[DFT-PBEsol] sinoite (Si2N2O), -1.2% equibiaxial strain in (010): calculated smallest direct gap = 5.139 eV
[DFT-PBEsol] PtSe2, two-dimensional crystal: calculated smallest direct gap = 1.537 eV
[HSE06@PBE] PbSnO2 (R3m, rhombohedral): calculated smallest direct gap = 1.949 eV
[GW (G0W0 from PBE)] KMgScN2 (P-4m2, tetragonal), +2.4% [001] uniaxial strain, lateral dimensions fixed: calculated smallest direct gap = 3.304 eV